Simulation summary

Compound & Case & Method & Remark & Result \\
\hline
an O vacancy near the interface of GeO2 on Ge(110) & 5.2 Å into the amorphous GeO2 from interface 1, at a site bonded to 2 Ge, Fermi level at the VBM of Ge, against O2 molecules & HISS & one site in one model; not checked against measurements & formation energy (q = +2) 5.36 eV; formation energy (q = +1) 5.19 eV; formation energy (q = 0) 3.70 eV \\
TiO$_{2}$(001) (anatase, hydroxylated, terminal OH at 4.7 nm⁻²) & C atom (bonded to 3 H and C; C-C 1.49 Å) of intact adsorbed acetylacetone (enol), coverage 0.78 per nm² & PBEsol ΔSCF on r2SCAN+rVV10 geometries & the real surface's full reconstruction is left out & C 1s core-level binding energy (CLBE, from the surface's pre-adsorption vacuum level, aligned to one measured peak) 290.37 eV \\
amorphous InGaZnO_x (In/Ga/Zn molar ratio 2/3/1) & Ga atom (bonded to 4 O; 2.75 Å from the defect) at an O vacancy with one H 5.5 Å away (charge +1; as H on metal; the missing O was bonded to 1 In and 2 Ga; the metals nearest to the vacant site are Ga at 1.8 Å, Ga at 2.1 Å, In at 2.3 Å, Ga at 2.8 Å and Ga at 3.3 Å) & r2SCAN & not checked against measurements; a learned potential made the glass; without the cell's charged background, about 0.2 eV higher per unit of positive charge; with the core hole its sign may differ & initial-state Ga 1s binding energy relative to the average for gallium in the defect-free film 0.17 eV; Ga 1s binding energy shift without final-state effects, relative to the same atom in the absence of the defect 0.28 eV \\
N on Ge's site with added H near the interface of pseudomorphic Si0.5Ge0.5 on Si(001) & 3.1 Å into the Si0.5Ge0.5 from interface 1 & HISS & one site in one model; one charge is only metastable; the passivant doesn't stay bonded at the defect; the same calculation in HSE06 missed its lab check & energy of the -1/-2 transition level relative to the valence-band edge of Si$_{0.5}$Ge$_{0.5}$ 1.50 eV \\
reaction Al(CH$_{3}$)$_{3}$* → Al(CH$_{3}$)$_{2}$* + CH$_{3}$* on Al/Co-terminated CoAl(110) precovered with 6.6 CH$_{3}$ per nm² & 0.91 nm² cell & harmonic transition-state theory on RPBE//rev-vdW-DF2 & the layer rearranges into a higher form than its reference, and a lower one may exist; only an estimate, as no saddle converged; DFT didn't follow the whole path; the reactant is unbound in this method, so this means little & log10 of the forward rate constant in s⁻¹ at 200 °C -22.9; log10 of the forward rate constant in s⁻¹ at 300 °C -17.2; log10 of the forward rate constant in s⁻¹ at 400 °C -13.2 \\
gaseous S3 & name: trisulfur & binary-encounter-Bethe (BEB) theory on Hartree-Fock orbitals with an ωB97M-V threshold & not checked against measurements & electron-impact TICS at 10 eV 0.140 Å²; electron-impact TICS at 12 eV 1.26 Å²; electron-impact TICS at 15 eV 2.79 Å² \\
dissociation of adsorbed Mo(C6H6)(CO)3 to adsorbed Mo(CO)3 and C6H6 on the Mo(110) surface with CO preadsorbed at a coverage of 9.1 nm⁻² & supercell area of 1.75 nm² & RPBE//rev-vdW-DF2 & only an estimate, as no saddle converged & activation barrier relative to the adsorbed reactant 6.12 eV; apparent activation energy relative to the gas-phase reactant 5.04 eV \\
amorphous InGaZnO_x (In/Ga/Zn molar ratio 5/1/3) & In atom (bonded to 5 O at 2.05 to 2.21 Å), defect-free, quenched sample 6 & LAK on r2SCAN geometries & such values missed their lab check, which had only other elements; a learned potential made the glass & C_Q(¹¹⁵In) -175 MHz \\
Si(100)-(2×1), with one F on each dimer atom & one impact of a neutral 50 eV Ar atom, incident along the normal, aimed at a point 0.1 Å from the highest Si atom, on a line that passes 0.59 Å from F 1.5 Å above the top and 0.10 Å from Si at the top, slab at 0 K, at the moment of the greatest force on the projectile & r2SCAN & not checked against measurements; one trajectory, not a mean & E$_{pot}$ − E$_{pot}$(slab at rest, projectile at ∞) 15.79 eV \\
Al/Cu-terminated η2-CuAl(001) slab (axes b < c < a) with adsorbed CH$_{3}$C & 1.23 nm² cell & rev-vdW-DF2 & the surface itself rearranges & work function at a coverage of 8.9 per nm² 3.99 eV; average Bader charge per adsorbate at a coverage of 8.9 nm⁻² -1.65 e \\
amorphous In$_{2}$O$_{3}$ & In atom (bonded to 5 O and 1 H; to 6 O without the defect; 2.04 Å from the defect) at an O vacancy holding two H (charge 0; as two H on metals; the missing O was bonded to 4 In; nearest metals In at 2.1 Å, In at 2.2 Å, In at 2.4 Å, In at 2.9 Å and In at 3.9 Å) & LAK on r2SCAN geometries & such values missed their lab check, which had only other elements; a learned potential made the glass & C_Q(¹¹⁵In) -213 MHz \\
a-Ti$_{45}$Al$_{30}$O$_{25}$ & melt-quenched, atoms at rest & r2SCAN + Kubo-Greenwood on PBEsol geometries & this method missed its lab check on glasses; a learned potential made the glass & residual dc resistivity 247 μΩ·cm \\
amorphous gallium zinc oxide with an atomic Ga:Zn ratio of 1:2 & Zn atom (bonded to 3 O and 1 H; to 4 O without the defect; 1.94 Å from the defect) at an O vacancy holding one H (charge +1; as H on metal; the missing O was bonded to 1 Ga and 2 Zn; nearest metals Ga at 1.8 Å, Zn at 1.9 Å, Zn at 2.4 Å, Zn at 3.3 Å and Zn at 3.4 Å) & LAK on r2SCAN geometries & such values missed their lab check; a learned potential made the glass & ⁶⁷Zn quadrupolar coupling constant C_Q -26.9 MHz \\
amorphous InGaZnO$_{4}$ & Zn atom (bonded to 5 O; 3.08 Å from the defect) at an O vacancy with one H 2.3 Å away (charge +1; as H on metal; the missing O was bonded to 1 In, 1 Ga and 2 Zn; the metals nearest to the vacant site are Ga at 2.0 Å, Zn at 2.2 Å, Zn at 2.4 Å, In at 3.0 Å and Ga at 3.1 Å) & r2SCAN & such values missed their lab check; a learned potential made the glass; the sign means little, as η is near 1 & ⁶⁷Zn quadrupolar coupling constant C_Q -14.3 MHz; quadrupole asymmetry parameter η 0.99 \\
a-ZrSiO$_{4}$ & one N2 molecule, at one cell's lowest site, centred 2.47 Å from the nearest atom of the undisturbed glass, closest contact N to O 2.62 Å & PBE0-D3(BJ) on r2SCAN+rVV10 geometries & not checked against measurements; a learned potential made the glass & E$_{sol}$ (vs. free gas, < 0 if bound) 0.20 eV \\
Pca2₁ HfO$_{2}$ with 12.5% Sc on cation sites, compensated by vacancies on 3.12% of O sites & (001) film at -2% biaxial strain, one quasi-random Hf28Sc4O62 cell, uniform polarization reversal with the polar and spacer layers swapping roles & PBEsol & not checked against measurements & ΔE$_{sw}$ (switching barrier) 63.0 meV per formula unit; energy of the switched state relative to the initial state, with the dopant sites unchanged 37.1 meV per formula unit; c-axis spontaneous polarization, half the polarization change on switching 49.4 μC/cm2 \\
alpha-Al$_{2}$O$_{3}$ & S incorporated on the O sublattice, charge +4, S relaxed off the site, like an interstitial beside a vacancy, no free-carrier scattering, 1e20 defects/cm³, averaged over directions & HSE06 (partly with r2SCAN force constants) + T-matrix and Boltzmann transport & the same calculation in r2SCAN missed its lab check on dopants that give free carriers; the defect's scattering is probably a little low & reduction in lattice thermal conductivity at 300 K 38 %; excess thermal resistivity at 300 K 16 m K/kW \\
amorphous indium gallium oxide with an atomic In:Ga ratio of 1:1 & O atom (neighbours In at 2.04 Å (which has 5 O), In at 2.07 Å (5 O), In at 2.10 Å (5 O); 2.58 Å from the defect) at an O vacancy (charge +2; the missing O was bonded to 3 In and 1 Ga; nearest metals In at 2.4 Å, In at 2.5 Å, Ga at 2.7 Å, In at 2.7 Å and Ga at 3.2 Å), 1 eV broadening, energy scale calibrated to ZnO's measured peak & r2SCAN with half a core hole & such values missed their lab check; a learned potential made the glass; the structure isn't a minimum in HSE06 & O K-edge onset energy (σ = 0.25 Mb) 531.17 eV; center of mass of the O K-edge XAS spectrum between 528 and 548 eV 538.54 eV; E$_{peak}$ (O K-edge XAS, peak 1 of 4) 533.8 eV; O K-edge NEXAFS peak energy (2nd peak out of 4) 535.4 eV; O K-edge absorption peak energy (3rd of 4 peaks) 539.1 eV; energy position of peak 4 of 4 in the O K-edge X-ray absorption near-edge structure 546.4 eV \\
(Na, B)-codoped w-ZnO with Na on 25% and B on 25% of cation sites & stress-free, one quasi-random Zn24Na12B12O48 cell, single domain & r2SCAN+rVV10 & this method missed its lab check & d33,f piezo coefficient of a clamped thin film (c-axis direction) 9.88 pm/V \\
PbF$_{2}$ (β polymorph), (111) surface & reaction Pb(PMe3)* + 2 F* → Pb vacancy + PbF2(PMe3)(g) at a top Pb atom (originally bonded to 7 F), 1.35 nm² cell & RPBE//r2SCAN+rVV10 & not checked against measurements; the vacancy's form may be peculiar to r2SCAN+rVV10 & energy required for desorption of the etch product 2.51 eV \\
one chlorine atom introduced into the amorphous Ru$_{37}$Ta$_{37}$N$_{26}$ structure & in one cell, at the most stable site, with nearby atoms Ru 2.40, Ta 2.47, Ru 2.55, Ta 2.76, Ta 2.86, Ta 3.07, Ta 3.13 Å away & r2SCAN & a most stable site has a host atom moved to another place, and a lower one may have been missed; a learned potential made the glass & QTAIM charge on Cl -0.71 e; approximate partial volume of Cl 20.6 Å^3; largest shift in a host atom's position (one ruthenium atom) 1.91 Å \\
amorphous SiC:H dielectric whose H atomic fraction is 42% (represented by Si$_{40}$C$_{44}$H$_{60}$) & reaction Si-H + H2S → Si-SH + H2 of one molecule with one Si-H bond, at one 1.5 Å bond picked for a low transition state, with the attacked Si bonded to 1 H and 3 C, and the leaving H to 1 Si & r2SCAN+rVV10 & not checked against measurements; the glass is a bond-switching model & energy of the pre-reaction complex relative to the gas-phase molecule and the bare glass -0.05 eV \\
H interstitial in amorphous In-Ga-Zn-O (In:Ga:Zn = 1:1:4) & 156-atom sample no. 4 & HISS + transition-state theory with r2SCAN prefactors & a learned potential made the glass; the activation energy is too high, to judge by measurements & activation energy of diffusion for the defect in the +1 charge state, 100–400 °C 1.09 eV; log10 of the Arrhenius prefactor of the diffusivity in cm²/s for charge +1 between 100 and 400 °C -1.7 \\
reaction Ti(CH3)2Cp2* + H* → Ti(CH3)Cp2* + CH4* on Si-terminated C49-TiSi2(021) (axes a < c < b) & - & harmonic transition-state theory on RPBE//rev-vdW-DF2 & the saddle is only one stage's, and another may be higher; the barrier may be far too high, as the path may not begin at the reactant's lowest pose; DFT didn't follow the whole path & log10 of the forward rate constant in s⁻¹ at 200 °C, per site at unit coverages 4.4; log10 of the forward rate constant in s⁻¹ at 300 °C, per site at unit coverages 6.1; log10 of the forward rate constant in s⁻¹ at 400 °C, per site at unit coverages 7.3; log10 of the reverse rate constant in s⁻¹ at 300 °C, per site at unit coverages -1.0 \\